1. Ag2AlGaSSe3 (space group P1): PET-OMAD-S (machine-learned potential) G_Hill 17.33 GPa, polycrystalline Young's modulus (Hill) 46.84 GPa, ν_VRH 0.352, longitudinal sound speed in the polycrystalline material 3.819 km/s, polycrystalline transverse sound velocity 1.826 km/s, ΘD (elastic) 214.3 K